Simulation summary

Crystal	Space group	System	Method	Result
CsNa₂Sb	R3̄m	-	DFT (PBEsol)	volume 37 Å^3/atom
PdAlSn	P4mm	at 4 GPa	DFT (PBEsol)	density of states within about 0.2 eV of the Fermi energy 0.389 states/eV per atom